Calculated properties

Compound; Space group; Case; Theory; Remark; Substitution energy [eV]
defect chalcopyrite HgGa₂Se₄; -; Br dopant on a Se site, 1 in 20; PBEsol; -; 0.61
ordered MgSn₀.₅Ge₀.₅O₃; R3; Sb dopant on a Sn site, 1 in 4; LAK; doubtful: it includes the strain energy of another functional's geometry; 2.11
ordered Ge₀.₁₂₅Si₀.₈₇₅; R3m; Mg dopant on a Si site (site 1 of 7), 1 in 28; PET-OMat-S (machine-learned potential); -; 1.64
ordered Cd₀.₅Zn₀.₅S₀.₅Se₀.₅; P3m1; Al dopant on a Zn site (site 3 of 3), 1 in 9; PBEsol; -; 0.41
TiNb₂N₃; P2₁/m; vanadium dopant on a Ti site, 1 in 4; MACE-MPA-0 (machine-learned potential); -; 1.91
BeHgZn2Te4; Pmm2; Br substituting for Te (next to 2 Be and 2 Hg), 1 in 16; PET-OMat-S (machine-learned potential); -; -0.06
Ga₂AlAs₃; P1; Ge dopant on an Al site (site 1 of 2), 1 in 4; r2SCAN; doubtful: it includes the strain energy of another functional's geometry; 1.95
cobalt pentlandite (Co₉S₈); -; Mn dopant on a Co site (6-fold site), 1 in 18; LDA; doubtful: it includes the strain energy of another functional's geometry; 0.08
Cu3VSe4; P-43m; P substituting for Se, 1 in 16; MACE-MPA-0 (machine-learned potential); -; 0.95
H₆AlO₄Cl; C2/c; Se dopant on a Cl site, 1 in 4; RPBE; doubtful: it includes the strain energy of another functional's geometry; 3.00
ordered Ta₀.₇₅Nb₀.₂₅; Fm3̄m; Li dopant on a Ta site (next to 4 Nb and 4 Ta), 1 in 24; r2SCAN; -; 1.52
GeSi₂N₄; Cc; Al dopant on a Ge site, 1 in 4; PBE; -; -1.42
TiTaW₂Mo₄; R3̄m; Fe dopant on a Ti site, 1 in 4; PET-OMat-S (machine-learned potential); -; 1.31
Ti₆Ni₁₆Ge₇; Fm3̄m; Mo dopant on a Ti site, 1 in 6; r2SCAN; doubtful: it includes the strain energy of another functional's geometry; 1.72
MoS₂; -; W dopant on a Mo site in a sheet, 1 in 12; PET-OMat-S (machine-learned potential); -; 0.20
ordered Al₀.₂₅In₀.₇₅As; P4̄3m; Zn dopant on an Al site, 1 in 4; PBE; doubtful; 0.91
VO; R3̄m; Ti dopant on a vanadium site, 1 in 16; PBE; -; -0.80
TiAl; P6̄m2; Si dopant on an Al site, 1 in 18; r2SCAN; -; -0.41
ordered Hf₀.₇₅Zr₀.₂₅O₂; Pmm2; Y dopant on a Hf site (site 1 of 2), 1 in 6; PBE; doubtful: it includes the strain energy of another functional's geometry; 2.43
2H-WTe2; P63/mmc; S substituting for Te, 1 in 16; SevenNet-0 (machine-learned potential); doubtful: it includes the strain energy of another functional's geometry; -0.96
chalcopyrite CdGeP2; I-42d; Tl substituting for Cd, 1 in 8; PBEsol; -; 1.28
InGaAsSb; R3m; Sn substituting for Sb, 1 in 7; r2SCAN; -; 0.85
La2FeCoSi2; P-4m2; Pt substituting for Co, 1 in 4; PBEsol; -; -0.77
AlB2N3; I-4m2; Ge substituting for Al, 1 in 5; PBEsol; -; 4.68